Computed values

* β-Si$_3$N$_4$, silicon–nitrogen divacancy (v$_{Si}$–v$_{N}$), charge 0, spin 1/2, on the N site with 3 Si at a mean 1.73 Å, about Cs symmetry, nucleus: N with 2 Si at 1.62 to 1.63 Å, 3.06 Å from the atom with the most spin, mean of 2 alike: DD-PBE0 on HSE06 geometries isotropic part of the nitrogen-14 hyperfine tensor 7.58 MHz, ¹⁴N anisotropic hyperfine constant b (A∥ = a + 2b) 2.86 MHz, ¹⁴N NQCC -0.83 MHz, atomic spin population (Voronoi partitioning) 0.054 electrons